compound & symmetry & case & method & remark & result \\
\hline
bare (100)-oriented copper surface & - & C atom (bonded to 2 H and 2 C; one of 2 alike) of intact adsorbed Ru(EtCp)2, adsorbate coverage of 0.99 per nm² & r2SCAN+rVV10 & partly dissociated, with a bond stretched by over 18% & carbon–hydrogen bond length 1.10 Å; smallest bonded C–C distance 1.50 Å; largest bonded C–C distance 1.53 Å; height above the topmost non-hydrogen atom of the adsorbate-free surface 2.8 Å \\
Aurivillius-phase strontium bismuth tantalum oxide & Cmc21, No. 36 & substitutional Ir impurity at the Bi site & r²SCAN & - & distance between Ir and its nearest neighbor O in the +6 charge state 1.72 Å; distance of the Ir atom from the lattice site, charge +6 1.28 Å; distance between Ir and its nearest neighbor O in the +2 charge state 1.89 Å; distance of the Ir atom from the lattice site, charge +2 0.48 Å; distance between Ir and its nearest neighbor O in the +1 charge state 1.94 Å; distance of the Ir atom from the lattice site, charge +1 0.46 Å \\
Ge(100)-(2×1) with one OH and one H per dimer, all OH on the same side of the dimer row & - & reaction O-H* + ZrCp(NMe2)3 → O-Zr(C5H5)(NMe2)2* + HNMe2 (first ligand exchange), 1.28 nm² supercell & ωB97M-V//r2SCAN+rVV10 & not checked against measurements & adsorption energy of the reactant before it reacts (negative values mean binding) -1.01 eV; energy of reaction between isolated reactants and isolated products -1.60 eV; ΔE_rxn from the separated reactants to the separated products, at the most favourable site found -1.71 eV; reaction energy to the adsorbed product state, referenced to the separated reactants, before desorption -2.46 eV; desorption energy of the volatile product 0.86 eV \\
diamond cubic elemental silicon & Fd-3m, No. 227 & complex of a substitutional S dopant and a substitutional S dopant, overall spin moment 1 μB when the defect charge is +1, 0 μB when it is 0 & HSE & depends on the cell's size; such values missed their lab check & PL FWHM (0 K, electron capture, initial charge +1) 0.04 eV; PL FWHM (0 K, hole capture, initial charge 0) 0.04 eV \\
Rh(111) with no preadsorbed species & - & band of the O-C stretch of CH3 bonded to O (one mode per cell) at the reacting site before the step OMe* + H* → MeOH (earlier: MeOH dissociates at a bond to H), 1.0 nm² surface cell & rev-vdW-DF2 & such values missed their lab check in r2SCAN+rVV10 & vibrational frequency in the harmonic approximation 979 cm^-1 \\
4H-carborundum & - & Fe interstitial, 4H polytype, charge -2, atom: Si with 4 C at 1.88 to 1.95 Å and 1 Fe at 2.21 Å, 2.2 Å from the defect & HSE06 ΔSCF on r2SCAN geometries & such values missed their lab check; the frozen core may make Si's shifts 10 to 20% too large & Si 2p core-level shift relative to the same site in the perfect crystal -1.15 eV; Si 2p XPS chemical shift vs. the mean of all silicon sites in the defect-free crystal -1.13 eV \\
monoclinic (P21/c) Hf0.75Zr0.25O2 with Si on 6.25% of the cation sites & - & stress-free, one quasi-random Hf23Zr7Si2O64 cell & r2SCAN+rVV10 & not checked against measurements & average ion-clamped dielectric constant ε∞ 4.55 \\
amorphous indium gallium zinc oxide with an atomic ratio of In:Ga:Zn = 10:1:1 & - & O atom (of a hydroxyl; neighbours In at 2.14 Å (which has 5 O), In at 2.20 Å (6 O); H at 0.977 Å; 0.98 Å from the defect) at interstitial H (charge +1; as a hydroxyl; nearest metals In at 2.6 Å, Ga at 2.7 Å, In at 2.7 Å, In at 3.3 Å and In at 3.4 Å) & r²SCAN & such values missed their lab check; a learned potential made the glass; includes a lasting rearrangement of the glass & ¹⁷O quadrupolar coupling constant C_Q 7.27 MHz; EFG asymmetry parameter η 0.59 \\
Sn-O bond breaking by H2O in the water-solvated Sn(OH)3-OSn(OH)3 cluster model of SnO2 & - & 6 extra explicit H2O, pure water, hydrolysis reaction & ωB97M-V/C-PCM//B3LYP-D4 & this method missed its lab check; a structure keeps a stray imaginary mode; includes the metal's uptake of water; the metal may hold too few waters; forms with a further bridge, which can be much lower, were left out & relative Gibbs energy of the pre-reactive complex (25 °C, separated reactants as zero) -130.1 kJ/mol \\
gaseous RuCl & - & name: ruthenium monochloride & binary-encounter-Bethe (BEB) theory on G0W0 levels//ωB97X-D3(BJ) & not checked against measurements & total ionisation cross section σ_ion for 70 eV electrons 11.0 Å²; total ionisation cross section σ_ion for 100 eV electrons 10.6 Å²; total ionisation cross section σ_ion for 200 eV electrons 8.30 Å²; total ionisation cross section σ_ion for 500 eV electrons 4.85 Å²; total ionisation cross section σ_ion for 1000 eV electrons 2.94 Å² \\
amorphous oxide of In and Zn in the atomic ratio 5:1 & - & O atom (of a hydroxyl; neighbours Zn at 2.17 Å (which has 5 O), In at 2.19 Å (5 O), In at 2.34 Å (6 O); H at 0.969 Å; 0.97 Å from the defect) at interstitial H (charge +1; as a hydroxyl; nearest metals Zn at 2.5 Å, In at 2.6 Å, In at 2.6 Å, In at 3.0 Å and Zn at 3.2 Å) & HSE06 ΔSCF on r2SCAN geometries & a learned potential made the glass; without the cell's charged background, about 0.2 eV higher per unit of positive charge & O 1s core-level shift (CLS) from the mean O binding energy in the pristine film 2.19 eV \\
[La(C2H3O2)(H2O)8]2+ = [La(C2H3O2)(OH)(H2O)7]+ + H+ (aqueous) & - & ligand, in any protonation state: acetate & LC-ωPBE-D3(BJ)/SMD//B3LYP-D4 with no outer waters and a literature proton hydration energy & the same calculation in ωB97M-V/SMD missed its lab check; the method's mean absolute error on like measurements is 4.1 log units & acid dissociation constant (pKa) at 25 °C 14.3 \\
InGaZnO4 (amorphous, low density, 4.75 g/cm³) & - & O atom (bonded to 2 In and 1 Ga; 3.37 Å from the defect) at an O vacancy with one H 3.0 Å away (charge -1; as H on metal; the missing O was bonded to 2 In and 1 Zn; the metals nearest to the vacant site are In at 1.4 Å, In at 2.4 Å, Zn at 2.6 Å, Ga at 3.1 Å and In at 3.7 Å) & LAK on r2SCAN geometries & such values missed their lab check; a learned potential made the glass; metals trap two of the electrons, and in HSE06 such forms are almost never as stable as charge +1 & ¹⁷O quadrupolar coupling constant C_Q 4.47 MHz \\
Si0.75Ge0.25(001)-2×1 (clean) & - & band of the antisymmetric P-H stretch of PH2 bonded to Si (one mode per cell) at the reacting site after the step PH3(g) → PH2* + H* (at the two atoms of one dimer (bare Si and bare Si)), 2.4 nm² surface cell & GGA-PBEsol & not checked against measurements; the product may have lower forms; rough, from few k-points & sum of the two in-plane components of the infrared intensity per cell 3.1 km/mol \\
interstitial H in amorphous In-Sn-Zn oxide (In:Sn:Zn = 4:1:1) & - & - & DD-PBE0 & a learned potential made the glass; not checked against measurements & standard deviation among samples of the +1/-1 charge-state transition level, taking the energetically most favourable site for each charge and only hydridic H at charge -1 0.11 eV \\
Br + SiHCl3 → HBr + SiCl3 (abstraction, gas phase) & - & - & r2SCAN-D4 on a saddle from the learned potential OrbMol-v2 & not checked against measurements; DFT didn't confirm this saddle & saddle-point electronic energy relative to the reactant asymptote on the doublet potential energy surface -21.0 kJ/mol \\